Computed values

r2SCAN+rVV10 run on short-circuited Mo(110)/Hf0.5Zr0.5O2(001)/Mo(110) capacitor with a polar Pca2_1 film, 8 cation planes thick, ordered alloy, bcc Mo strained to fit the film, abrupt single-domain model, polarization counted from cubic fluorite, with V in place of all the outermost cations and 1/2 O added for each outermost cation at its top interface, polarized toward the top interface (remark: not checked against measurements; sensitive to spin) finished: E_z in the film (+z along the out-of-plane polarization) = 3.6 MV/cm
PBEsol on r2SCAN+rVV10 geometries run on short-circuited W(110)/Hf0.5Zr0.5O2(001)/W(110) capacitor with a polar Pca2_1 film, 8 cation planes thick, ordered alloy, bcc W strained to fit the film, abrupt single-domain model, polarization counted from cubic fluorite, with Sc in place of all the outermost cations and 1/2 O removed for each outermost cation at its top interface, polarized toward the top interface (remark: not checked against measurements; the film became distorted at an interface) finished: E_z in the film (+z along the out-of-plane polarization) = -3.0 MV/cm